Computed values

compound & symmetry & system & method & remark & result \\
\hline
triclinic SbAsN2O2 & P1, #1 & - & r2SCAN & - & mean electronic relative permittivity 3.859; long-wavelength refractive index (mean over directions) 1.964 \\
tetragonal CsZn4P3 & P4/mmm, #123 & +2.4% axial strain along [001] at fixed cross-section & MACE-MPA-0 (machine-learned potential) & - & energy relative to the unstrained cell 1.513 meV/atom; uniaxial stress, positive in tension 0.903 GPa \\
tetragonal YRh2NiB & P4/mmm, #123 & - & HSE06 & - & formation energy -0.89 eV/atom \\
rhombohedral RbScIn2Cl6 & R3, #146 & - & PBEsol & - & static dielectric constant 12.5 \\
hexagonal Ba2LiAuAs2 & P-6m2, #187 & biaxially strained by -2% in the (10-10) plane & PBEsol & without LO-TO splitting & highest zone-center phonon 374 cm-1 \\
trigonal HfMoWO8 & P3m1, #156 & - & rVV10 & doubtful: it relaxed to a cell whose proportions differ from the given one's by over 8% & electron effective mass 0.95 m_e \\
orthorhombic GeFBr & Pmn21, #31 & - & optB88-vdW & - & calculated band gap 2.91 eV \\
monoclinic Zr2SSe2Te & Cm, #8 & -0.5% axial strain in the [010] direction & GAM & - & density of states within about 0.2 eV of the Fermi level 0.103 states/eV per atom \\